DFT results

Within hybrid DFT (HSE06), Sb(i) diffusion in AlN (path: the lowest for long-range travel within one plane, charge -1) (remark: depends on the cell's size; a rival form or path lies close; not checked against measurements) is found to have a migration volume (positive if pressure raises the barrier) of 2.4 Å³, a slope of the migration barrier with tensile biaxial strain in the (001) plane of 252 meV/%, a slope of the migration barrier with tensile strain under uniaxial stress along [100] (minimum over orientations) of 84 meV/% and a slope of the migration barrier with tensile strain under uniaxial stress along [100] (maximum over orientations) of 101 meV/%.
N(i) diffusion in diamond (C) (path: the lowest for long-range travel, charge 0) was studied in hybrid DFT (HSE06) (remark: the same calculation in r2SCAN missed its lab check), where its migration volume (positive if pressure raises the barrier) equals 0.0 Å³, its slope of the migration barrier with tensile biaxial strain in the (001) plane (minimum over orientations) equals -103 meV/%, its slope of the migration barrier with tensile biaxial strain in the (001) plane (maximum over orientations) equals 164 meV/%, its slope of the migration barrier with tensile strain under uniaxial stress along [110] (minimum over orientations) equals -188 meV/% and its slope of the migration barrier with tensile strain under uniaxial stress along [110] (maximum over orientations) equals 186 meV/%.
Hf migration by the interstitial mechanism in monoclinic ZrO2 [P21/c] (path: the lowest for long-range travel along one line, charge +4) was studied in DFT (PBEsol) (remark: a rival form or path lies close; not checked against measurements), where its migration volume (positive if pressure raises the barrier) equals 11.2 Å³, its slope of the migration barrier with tensile biaxial strain in the (001) plane equals 76 meV/% and its slope of the migration barrier with tensile strain under uniaxial stress along [100] equals -88 meV/%.
Ag migration by the vacancy mechanism in hcp Ru [P63/mmc] (path: the lowest for long-range travel, on Ru's site, paired with a vacancy of Ru) was studied in RPBE (remark: a rival form or path lies close; the same calculation in PBEsol missed its lab check), where its migration volume (positive if pressure raises the barrier) equals 2.8 Å³, its slope of the migration barrier with tensile biaxial strain in the (001) plane equals -97 meV/%, its slope of the migration barrier with tensile strain under uniaxial stress along [100] (minimum over orientations) equals -66 meV/% and its slope of the migration barrier with tensile strain under uniaxial stress along [100] (maximum over orientations) equals 6 meV/%.